| Crystal | Symmetry | Case | Functional | Remark | Result |
|---|---|---|---|---|---|
| B5N4P | I-4 | +0.8% uniaxial strain along [001] | GFN1-xTB (tight binding) | - | mean atomic volume 7.0 Å³ per atom |
| AgSc<sub>2</sub>AsSe<sub>2</sub> | I-4m2, No. 119 | - | BEEF-vdW | - | Debye temperature from elastic constants 157.3 K |
| W3Mo3SnGe | R3 | - | PBEsol | - | elastic constant C<sub>33</sub> 390.6 GPa; elastic constant C<sub>44</sub> 137.7 GPa; Voigt-Reuss-Hill Poisson ratio ν<sub>VRH</sub> 0.296; speed of sound (longitudinal, polycrystalline) 5.532 km/s; transverse acoustic velocity v<sub>T</sub> in polycrystalline form 2.975 km/s; Debye temperature from elastic constants 395.2 K |
| CsRbAu<sub>2</sub>O<sub>4</sub> | Amm2, No. 38 | at 2 GPa | HSE06 | - | largest Cs–ligand distance in the first coordination shell 3.000 Å; relative volume variation -8.937 % |
| TaTiCN | P-6m2, No. 187 | lattice parameters set to TaWCN values | r2SCAN | - | density of states N(E) averaged over approximately E<sub>F</sub> ± 0.2 eV 0.688 states/eV per atom |
| ZrTaSnSe<sub>6</sub> | P3m1, No. 156 | - | vdW-DF-cx | - | mean atomic volume 23.8 Å³ per atom |
| ordered Si<sub>0.5</sub>Ge<sub>0.25</sub>Sn<sub>0.25</sub> | R3m, No. 160 | - | r2SCAN | - | length of lattice vector a 4.073 Å; lattice parameter c 20.14 Å; mass density 4.261 g/cm^3; mean nearest-neighbor separation 2.449 Å; distance from tin to the closest atom in its first coordination shell 2.562 Å; largest Sn–ligand distance in the first coordination shell 2.602 Å |
| Mg2Zn2Se3Te | Pm | - | HSE06 | - | calculated bandgap energy 2.41 eV |
| MnGaSn | I4mm, No. 107 | (001) plane strained biaxially by +1.5%, remaining dimensions unchanged | LDA | - | total magnetic moment per atom 0.00 μB per atom |
| MgNbGa<sub>2</sub> | P4/mmm, No. 123 | lattice parameters set to MgZrGa<sub>2</sub> values | SOGGA | without LO-TO splitting | ω<sub>max</sub>(Γ) 290 cm-1 |
| AgAcPH | P4/nmm, No. 129 | - | r2SCAN | - | lowest optical phonon frequency at Γ (imaginary shown as negative) 62.75 cm-1 |
| CuNb2Sb3 | P-4m2 | - | PBEsol | - | formation energy per atom -0.23 eV per atom |